Simulation summary

PET-OMat-S (machine-learned potential) predicts that CoRu₃Si₈ (R3̄m) has an elastic constant C44 of 60.39 GPa, a Poisson's ratio (Hill average) of 0.395, a longitudinal speed of sound in a polycrystal of 6.232 km/s, a transverse speed of sound in a polycrystal of 2.594 km/s and an elastic Debye temperature of 357.0 K.